Calculated properties

crystal; symmetry; system; theory; d_min(B-Ru) [angstrom]; d_min(B-Al) [angstrom]; off-center displacement of B from the vacancy at the nearest ideal Al site [angstrom]
cubic RuAl; Pm-3m; B trapped at a vacancy of Al, boron with 8 Ru and 6 Al in its coordination shell; DFT (r2SCAN); 2.43; 3.06; 0.00